[a collision-limit estimate on CCSD(T)//PBE0-D3(BJ)] gas-phase reaction SnMe3Cl → SnMe3 + Cl (remark: not checked against measurements): log10 of an upper bound on the high-pressure rate constant in s⁻¹ at 200 °C = -28.5, log10 of an upper bound on the high-pressure rate constant in s⁻¹ at 300 °C = -20.6, log10 of an upper bound on the high-pressure rate constant in s⁻¹ at 400 °C = -15.1
[a collision-limit estimate on r2SCAN-D4//PBE0-D3(BJ)] gas-phase reaction GaCl2(dmae) → GaCl2 + dmae, dmae: 2-dimethylaminoethoxo (remark: not checked against measurements): log10 of an upper bound on the high-pressure rate constant in s⁻¹ at 200 °C = -25.7, log10 of an upper bound on the high-pressure rate constant in s⁻¹ at 300 °C = -17.6, log10 of an upper bound on the high-pressure rate constant in s⁻¹ at 400 °C = -11.9
[a collision-limit estimate on ωB97M-V//PBE0-D3(BJ)] the gas-phase reaction Zn(SiMe3)Cl → ZnCl + SiMe3 (remark: not checked against measurements): log10 of an upper bound on the high-pressure rate constant in s⁻¹ at 200 °C = -15.5, log10 of an upper bound on the high-pressure rate constant in s⁻¹ at 300 °C = -9.6, log10 of an upper bound on the high-pressure rate constant in s⁻¹ at 400 °C = -5.4
[a collision-limit estimate on CCSD(T)//PBE0-D3(BJ)] gas-phase reaction Si(hmds)(OMe)3 → Si(OMe)3 + hmds, hmds: bis(trimethylsilyl)amido (remark: not checked against measurements): log10 of an upper bound on the high-pressure rate constant in s⁻¹ at 200 °C = -34.5, log10 of an upper bound on the high-pressure rate constant in s⁻¹ at 300 °C = -24.7, log10 of an upper bound on the high-pressure rate constant in s⁻¹ at 400 °C = -17.8
[a collision-limit estimate on r2SCAN-D4//PBE0-D3(BJ)] the gas-phase reaction ZnCl2(py) → ZnCl2 + pyridine, py: pyridine (remark: not checked against measurements): log10 of an upper bound on the high-pressure rate constant in s⁻¹ at 200 °C = 5.4, log10 of an upper bound on the high-pressure rate constant in s⁻¹ at 300 °C = 7.5, log10 of an upper bound on the high-pressure rate constant in s⁻¹ at 400 °C = 9.0
[a collision-limit estimate on ωB97M(2)//PBE0-D3(BJ)] gas-phase reaction RhCp(CO)(CNMe) → RhCp(CNMe) + CO, CNMe: methyl isocyanide (remark: not checked against measurements; a ground state's spin is unsure): log10 of an upper bound on the high-pressure rate constant in s⁻¹ at 200 °C = -9.7, log10 of an upper bound on the high-pressure rate constant in s⁻¹ at 300 °C = -4.8, log10 of an upper bound on the high-pressure rate constant in s⁻¹ at 400 °C = -1.3
[a collision-limit estimate on PBE0-D3(BJ)] gas-phase reaction Ta(SiH3)F4 → TaF4 + SiH3 (remark: not checked against measurements): log10 of an upper bound on the high-pressure rate constant in s⁻¹ at 200 °C = -5.8, log10 of an upper bound on the high-pressure rate constant in s⁻¹ at 300 °C = -1.6, log10 of an upper bound on the high-pressure rate constant in s⁻¹ at 400 °C = 1.3
[a collision-limit estimate on ωB97M-V//PBE0-D3(BJ)] gas-phase reaction AlMe2Cl(thf) → AlMe2Cl + THF, thf: tetrahydrofuran (remark: not checked against measurements): log10 of an upper bound on the high-pressure rate constant in s⁻¹ at 200 °C = 6.3, log10 of an upper bound on the high-pressure rate constant in s⁻¹ at 300 °C = 8.4, log10 of an upper bound on the high-pressure rate constant in s⁻¹ at 400 °C = 9.9
[a collision-limit estimate on PBE0-D3(BJ)] the gas-phase reaction PdCl → Pd + Cl (remark: not checked against measurements): log10 of an upper bound on the high-pressure rate constant in s⁻¹ at 200 °C = -17.9, log10 of an upper bound on the high-pressure rate constant in s⁻¹ at 300 °C = -12.3, log10 of an upper bound on the high-pressure rate constant in s⁻¹ at 400 °C = -8.4
[a collision-limit estimate on CCSD(T)//PBE0-D3(BJ)] gas-phase reaction CoF → Co + F (remark: not checked against measurements; a large T1 diagnostic): log10 of an upper bound on the high-pressure rate constant in s⁻¹ at 200 °C = -26.9, log10 of an upper bound on the high-pressure rate constant in s⁻¹ at 300 °C = -19.5, log10 of an upper bound on the high-pressure rate constant in s⁻¹ at 400 °C = -14.3
[a collision-limit estimate on PBE0-D3(BJ)] the gas-phase reaction Ni(CO)3(OH2) → Ni(CO)2(OH2) + CO (remark: not checked against measurements): log10 of an upper bound on the high-pressure rate constant in s⁻¹ at 200 °C = 5.2, log10 of an upper bound on the high-pressure rate constant in s⁻¹ at 300 °C = 7.4, log10 of an upper bound on the high-pressure rate constant in s⁻¹ at 400 °C = 8.9
[a collision-limit estimate on ωB97M-V//PBE0-D3(BJ)] gas-phase reaction Fe(C4H6)(CO)3 → Fe(C4H6)(CO)2 + CO, C4H6: butadiene (remark: not checked against measurements; unsure, as CCSD(T) disagrees; a ground state's spin is unsure): log10 of an upper bound on the high-pressure rate constant in s⁻¹ at 200 °C = 3.0, log10 of an upper bound on the high-pressure rate constant in s⁻¹ at 300 °C = 5.8, log10 of an upper bound on the high-pressure rate constant in s⁻¹ at 400 °C = 7.9